## Ca6SO2Cl6 (P-31m)
HSE06+D3 results
CBM effective mass: 0.82 m_e

## CsNa2TaS4 (I-42m)
r2SCAN results
average volume per atom: 29.6 Å³ per atom

## MoPt2Si3 (Pmc21), W-on-Mo substitution, 1-in-4 replacement
HSE06 results
electronic density of states near the Fermi level (within about 0.4 eV): 0.150 states/eV per atom

## Y3AlO6 (Cmc21), Co-on-Al substitution, 1-in-4 replacement
r²SCAN+rVV10 results
remark: doubtful: it includes the strain energy of another functional's geometry
substitution energy E_sub: 5.46 eV

## In3Al4AsSb6 (R3m), neutral Sb interstitial, 42-atom cell, from the pure elements
LDA results
remark: doubtful: it includes the strain energy of another functional's geometry
defect formation enthalpy ΔH_f: 2.54 eV

## NbCoSi (P4/nmm), Ga-on-Si substitution, 1-in-8 replacement
PBEsol results
electronic density of states near the Fermi level (within about 0.4 eV): 0.511 states/eV per atom

## Zr4GaSb (P4/mcc), Zn-on-Ga substitution, 1-in-4 replacement
HSE06 results
remark: doubtful: it includes the strain energy of another functional's geometry
substitution energy E_sub: 1.34 eV

## Hf3Te2 (I4/mmm), In-on-Hf substitution (10-fold site), 1-in-15 replacement
LDA results
electronic density of states near the Fermi level (within about 0.4 eV): 0.558 states/eV per atom

## RhPt3 (R-3m), (11-20)-oriented surface, 6.9 Å thick layer
vdW-DF-cx results
electronic density of states near the Fermi level (within about 0.2 eV): 1.870 states/eV per atom

## NbCuTe2 (P21/m), (001)-oriented surface, 13.8 Å thick layer
HISS results
work function: 4.40 eV

## CoPtNi6 (P4/mmm), neutral Pt-site vacancy, 32-atom supercell, elemental reference states
PBEsol results
defect formation enthalpy ΔH_f: 1.90 eV

## K4BeP2 (R-3m), (11-20) surface, 13.8 Å film
WC results
electron affinity: 2.35 eV